Crystal & Space group & Method & Net moment [μB per atom] \\
\hline
AlCa2LiGe2 & Pmc21 & r2SCAN & 0.00 \\
Lu2Os3Zn & P63/mmc & r2SCAN & 0.00 \\
CrFeO3 & Cmc21 & r2SCAN+U & 0.00 \\
Pt3Ti2Hf3C & P4/mmm & r2SCAN & 0.00 \\
Ag4SrSb2 & R-3m & r2SCAN+rVV10 & 0.00 \\
K2Fe2Cr3O9 & P-3m1 & r2SCAN+U & 0.00 \\
BiKF6 & P42/mcm & PBE & 0.00 \\
ThMnI6 & R3 & r2SCAN+U+rVV10 & 0.00 \\
Mn2TeO6 & P312 & r2SCAN+U & 0.89 \\
Mn5Ge3O12 & R3 & r2SCAN+rVV10 & 0.00 \\
LiAlF4 & C2221 & r2SCAN & 0.00 \\
MnCoK2Se4 & C222 & r2SCAN & 0.00 \\